Simulation summary

1. trigonal Al<sub>4</sub>CaAs<sub>4</sub> (P3m1): DFT (r2SCAN) magnetization M 0.00 μB per atom
2. triclinic GeV<sub>2</sub>O<sub>6</sub> (P-1): hybrid DFT (HSE06) κ-weighted median phonon MFP (HSE06, BTE, 300 K) 33.0 nm, four-phonon scattering rate normalized to the total rate for heat-carrying phonons at 300 K (BTE at the HSE06 level) 5.1 %, HSE06 isotope effect P = κ<sub>pure</sub>/κ<sub>nat</sub> − 1 on the lattice thermal conductivity at 300 K 0.7 %